Calculated properties

1. Cd4HgSeTe4 in I-4, No. 82, under uniaxial strain of +1.2% in the [110] direction: r2SCAN (remark: without LO-TO splitting) top optical phonon 170 cm⁻¹
2. EuSi2 in I4/mmm: PBEsol (remark: without LO-TO splitting) top optical phonon 443 cm⁻¹
3. ThCdNAs in R-3m, No. 166, under uniaxial strain of -0.75% in the [11-20] direction: PBEsol (remark: without LO-TO splitting) top optical phonon 522 cm⁻¹
4. D019 Fe3Ga, biaxially strained by +1.6% in the (10-10) plane, cell otherwise fixed: r2SCAN (remark: without LO-TO splitting) top optical phonon 289 cm⁻¹